When Fe2SiO4 (iron orthosilicate) in R-3 (at 600 K) is calculated with r2SCAN+U, the lattice thermal conductivity (a) is 4.9 W/(m K), the lattice thermal conductivity (b) is 4.9 W/(m K) and the lattice thermal conductivity (c) is 5.0 W/(m K). We ran r2SCAN + SOC on Fe2NiPdN in P4/mmm and found that its orbital moments (spins along a, Pd) is 0.050 μB. We ran r2SCAN + SOC on holes in CaBi2Te4 in R-3m (remark: The undoped crystal's own electrons and holes change the coefficient by 10 μV/K or more up to 10¹⁸ per cm³ at 300 K, up to 10¹⁹ at 600 K and up to 10²⁰ at 900 K, and the second set's often at heavier doping and lower temperature too. Those values, of which some even have their sign reversed, hang on the gap, and on giving electrons and holes the same relaxation time. r2SCAN usually makes a gap too narrow. HSE06 gives these bands a gap of 0.16 eV) and found that its Seebeck coefficient at 900 K (doping 1e+19 per cm³) is 0 μV/K. When Ca2IrC2 in P-3m1 is calculated with r2SCAN, the field gradient Vzz (Ir) is -66.9 ×10²¹ V/m² and the field gradient's asymmetry (Ir) is 0.00. When the 197Au Mössbauer spectrum of C15H17AuBrN5 in P-1 is calculated with r2SCAN+rVV10, the quadrupole splitting (Au) is -10.80 mm/s, the field gradient Vzz (Au) is -102 ×10²¹ V/m² and the field gradient's asymmetry (Au) is 0.06. We ran DD-RSH-CAM on O vacancy in Ti3SnO8 in Immm (site 4i at 0 0 0.31) (remark: further charges may be stable; By its imaginary polar vibration the perfect crystal would distort at 0 K, and these numbers are for the undistorted form) and found that its transition level below conduction band (+2/+1) is 0.52 eV. We ran r2SCAN+rVV10 with HSE06 band edges on Fm-3m K2PdCl6(100) on Fm-3m PbSe(100) (remark: this method missed its lab check) and found that its conduction offset (film less substrate) is -0.15 eV. We ran r2SCAN on wurtzite-derived Mg2SbN3 in Cmc2_1 and found that its hole polaron mass is 1.8 m_e. We ran r2SCAN + SOC on RuBi4I2 in I4/m (remark: The undoped crystal's own electrons and holes change the coefficient by 10 μV/K or more up to 10¹⁹ per cm³ at 600 K and up to 10²⁰ at 900 K, and the second set's often at heavier doping and lower temperature too. Those values, of which some even have their sign reversed, hang on the gap, and on giving electrons and holes the same relaxation time. r2SCAN usually makes a gap too narrow. HSE06 gives these bands a gap of 0.83 eV) and found that its undoped Seebeck coefficient (a, 300 K) is -647 μV/K and its undoped Seebeck coefficient (c, 300 K) is -499 μV/K. When MnCoIr2 in I-4m2 is calculated with r2SCAN, the field gradient's asymmetry (Mn) is 0.32, the field gradient Vzz (Co) is 1.84 ×10²¹ V/m² and the field gradient's asymmetry (Co) is 0.52. We ran r2SCAN on Ba6PdCu in P-31c and found that its quadrupole coupling size (Pd) is 5.85 MHz, its highest NQR line (Pd) is 1.76 MHz, its field gradient Vzz (Cu) is 0.31 ×10²¹ V/m², its field gradient's asymmetry (Cu) is 0.00, its quadrupole coupling size (Cu) is 1.67 MHz and its highest NQR line (Cu) is 0.837 MHz. When BaFe2AsP in I4mm is calculated with r2SCAN, the slowest magnon speed is 27 km/s. We ran HSE06 + SOC on Ca3N2 in R-3c and found that its undoped Seebeck coefficient with scattering by density of states (900 K) is -893 μV/K. We ran r2SCAN on CaAu4Zn9 in I4/mcm and found that its field gradient Vzz (Au) is -11.3 ×10²¹ V/m² and its field gradient's asymmetry (Au) is 0.01. When Nb2RuAu in P4/mmm is calculated with r2SCAN, the field gradient Vzz (Au) is -8.99 ×10²¹ V/m², the field gradient's asymmetry (Au) is 0.00, the quadrupole coupling size (Au) is 119 MHz and the highest NQR line (Au) is 59.5 MHz. When InGaSeS2 in Cmc2_1 is calculated with r2SCAN+rVV10, the rms displacement at 298 K (In, a) is 0.099 Å, the rms displacement at 298 K (In, b) is 0.122 Å, the rms displacement at 298 K (In, c) is 0.101 Å, the rms displacement at 298 K (Ga, a) is 0.096 Å, the rms displacement at 298 K (Ga, b) is 0.126 Å and the rms displacement at 298 K (Ga, c) is 0.093 Å. When V2MoRu3 in P4/mmm is calculated with r2SCAN, the universal anisotropy index is 0.17. We ran r2SCAN with HSE06 band edges on interstitial H in Ba2NH in R-3m (in the growth that favours it most) and found that its formation energy with Fermi level in mid gap is -0.28 eV. We ran HSE06 on substitutional Mg on the Al site neighboring substitutional Sr on the La site in rhombohedral perovskite lanthanum aluminate (remark: the host may rearrange around Mg_Al–Sr_La(+1); a level of Mg_Al–Sr_La may be missing) and found that its transition level above valence band (+1/0) is 0.18 eV and its transition level below conduction band (+1/0) is 5.28 eV. When Cr4Mn3 in I4/mmm is calculated with r2SCAN + SOC, the magnetic anisotropy constant is 0.027 MJ/m³ and the magnetic anisotropy energy is 0.0023 meV per magnetic atom. When substitutional Si on the vanadium site in beta-silver metavanadate in Cm (site 2a at 0.87 0 0.3, in equilibrium with the phases into which the crystal would decompose) is calculated with r2SCAN with HSE06 band edges, the formation energy with Fermi level at valence band top (charge 0) is 2.54 eV and the formation energy with Fermi level at valence band top (charge -1) is 3.35 eV. When GdNb2O6 in P-1 is calculated with r2SCAN, the site moments (Gd) is 6.87 μB. We ran r2SCAN on La2MnAgAs2O2 in P-4m2 and found that its rms displacement along one axis at 298 K (La) is 0.080 Å, its rms displacement along one axis at 298 K (Mn) is 0.095 Å, its rms displacement along one axis at 298 K (Ag) is 0.123 Å, its rms displacement along one axis at 298 K (As) is 0.102 Å and its rms displacement along one axis at 298 K (O) is 0.088 Å. When Ru2Pt3 in R-3m is calculated with r2SCAN, the field gradient Vzz (Ru) is 0.49 ×10²¹ V/m², the quadrupole coupling size (Ru) is 5.42 MHz and the highest NQR line (Ru) is 1.63 MHz. We ran r2SCAN+U on MnPdF6 in R-3 and found that its nearest neighbours (Mn–F) is 1.82 Å and its nearest neighbours (Pd–F) is 2.15 Å. When substitutional La on the Ba site in BaHfN2 in P4/nmm (in the growth that favours it most) is calculated with r2SCAN with HSE06 band edges (remark: further charges may be stable), the formation energy with Fermi level in mid gap is -0.53 eV. We ran r2SCAN on La2Ir2Cu in Immm and found that its quadrupole coupling size (Ir) is 765 MHz and its highest NQR line (Ir) is 408 MHz. We ran r2SCAN+rVV10 with HSE06 band edges on rhombohedral Bi2GeTe4 (0001) with a trigonal ZrS2 (0001) overlayer (remark: this method missed its lab check) and found that its conduction offset (film less substrate) is 0.02 eV. We ran DD-RSH-CAM on substitutional vanadium on the Ga site in BaSr2GaO4F in I4/mcm and found that its transition level below conduction band (0/-1) is 1.14 eV. When Mg on In's site in InGa7O12 in P-1 (in the growth that favours it most) is calculated with r2SCAN with HSE06 band edges (remark: further charges may be stable), the formation energy with Fermi level at valence band top (charge 0) is 1.73 eV. When substitutional Cl on the O site in olivine-type calcium orthogermanate (site 8d at 0.16 0.54 0.28, in the growth that favours it most) is calculated with r2SCAN with HSE06 band edges, the formation energy with Fermi level in mid gap is 0.83 eV. We ran r2SCAN on Ti2MnGa in P4/mmm and found that its Curie temperature is 1020 K, its mean field temperature is 1260 K, its Curie Weiss temperature is 1260 K and its magnon bandwidth is 280 meV.